compound & space group & system & functional & remark & result \\
\hline
hexagonal molybdenum disulphide & P6$_{3}$/mmc, hexagonal & substitutional Ta impurity at the Mo site (TaMo) & r2SCAN+rVV10 with HSE06 band edges & further charges may be stable; The perfect crystal gains by a distortion that a defect or a carrier set off in another calculation, so it is probably unstable at 0 K, and these numbers are for the undistorted form & no. of unpaired e⁻ (charge 0) 1; no. of unpaired e⁻ (charge -1) 0.00 \\
scheelite LuNbO4 & I41/a & Cl on O's site & r2SCAN with HSE06 band edges & - & zero-phonon line (ZPL) for hole capture at q = 0 3.86 eV; E$_{rel}$ (h⁺ capture at q = 0) 0.82 eV; mean energy of the phonons coupled to hole capture by a centre of charge 0 72 meV; lower-bound Huang-Rhys factor for capture of a hole by the defect with charge 0 11.4; classical nonradiative hole-trapping barrier (defect charge 0 before capture) 2.80 eV; emission maximum assuming radiative hole capture by a center of charge 0 3.03 eV \\